* ytterbium rhodium silicide (I4/mmm), (101)-oriented surface, outermost layer half a plane of Yb, subsurface Rh: r²SCAN Δz of surface Yb (positive away from the slab center) -0.20 Å
* Ca2SbF (Cmce), (001)-oriented surface, outermost layer half a plane of Ca, subsurface F: r2SCAN+rVV10 Δz of surface Ca (positive away from the slab center) -0.42 Å
* Al9Ni3Y (R32), (10-10)-oriented surface, outermost layer Al, subsurface Y2Ni6Al16: r²SCAN Δz of surface Al (positive away from the slab center) -0.02 Å
* Ba3Si2B6O16 (P-1), (010)-oriented surface, outermost layer Ba, subsurface O: r²SCAN Δz of surface Ba (positive away from the slab center) -0.37 Å
* Ti5Si3B (P6_3/mcm), (10-11)-oriented surface, outermost layer half a plane of Ti2B, subsurface TiSi: r²SCAN Δz of surface Ti (positive away from the slab center) -0.18 Å, Δz of surface B (positive away from the slab center) -0.35 Å
* molybdenum disilicide (Pnma), (102)-oriented surface, outermost layer Si, subsurface 2 Si: r²SCAN Δz of surface Si (positive away from the slab center) -0.42 Å
* Ca3SrF8 (Pm-3m), (111)-oriented surface, outermost layer 4 F, subsurface SrCa3: r²SCAN Δz of surface F (positive away from the slab center) -0.01 Å
* hcp gold, (10-10)-oriented surface, outermost layer Au, subsurface Au: r²SCAN Δz of surface Au (positive away from the slab center) -0.15 Å
* MgAu5Ga (P4/mmm), (100) surface, ending in half a plane of MgAu2 over Au3Ga: r²SCAN Δz of surface Mg (positive away from the slab center) -0.18 Å, Δz of surface Au (positive away from the slab center) -0.20 Å
* Cd3Er (Cmcm), (010)-oriented surface, outermost layer 2 Cd, subsurface Er: r²SCAN Δz of surface Cd (positive away from the slab center) -0.09 Å
* K2Co(HPO3)2·2H2O (C2/m), (001)-oriented surface, outermost layer H, subsurface O: r2SCAN+U Δz of surface H (positive away from the slab center) 0.02 Å
* MgSr3Ge2 (Ibam), (011)-oriented surface, outermost layer Ge, subsurface Sr: r²SCAN Δz of surface Ge (positive away from the slab center) -0.35 Å